Simulation summary

| Crystal | Case | Functional | Remark | Permeation activation energy E<sub>P</sub> (maximum along the most favorable pathway through the glass, measured from the free gas) [eV] | Diffusion barrier (highest point on the lowest-barrier path through the glass, relative to the lowest-energy site) [eV] |
|---|---|---|---|---|---|
| GeSe<sub>2</sub> (amorphous) | one Xe atom, in the limiting constriction of one cell, whose centre lies 2.04 Å from the nearest atom of the undistorted network, shortest contact 3.29 Å for Xe···Se | r2SCAN on r2SCAN+rVV10 geometries | not checked against measurements; a learned potential made the glass; the top is approximate, as no saddle converged | 1.61 | 1.33 |